Simulation summary

| formula | space group | theory | volume per atom [Å³ per atom] |
|---|---|---|---|
| cobalt iridium telluride CoIr2Te6 | C2/m, #12 | r2SCAN meta-GGA | 23.6 |